Simulation summary

compound	space group	case	method	remark	ionization potential [eV]
ScAlN$_2$(11$\bar{2}$0) slab	P3m1	film thickness 5.0 Å	DFT (PBE)	-	4.26
Bi$_2$Sb$_2$Se$_3$Te$_3$	-	neutral $\mathrm{Te_{Se}}$ defect (next to 1 Bi and 2 Sb) in a sheet, 20-atom simulation cell	revTPSS	doubtful	5.55
Bi4SSeTe4	C2/m	sheet, 1 layer	DFT-LDA	-	5.44
Ga$_2$SeS	C2/m	2D form, 2-layer	HSE06@PBE	-	6.14
InGaS2	Pmn21	(100) surface, 5.7 Å film	LAK	-	5.92
InGaNAs(11$\bar{2}$0) slab	P3m1	film thickness 5.6 Å	DFT (PBEsol)	-	5.14
alpha-Ga2O3	R-3c	(0001) surface, 4.5 Å film	HSE06@PBE	-	7.48
PbSnBr$_6$	R3	2D form, 2-layer	DFT-LDA	doubtful	6.85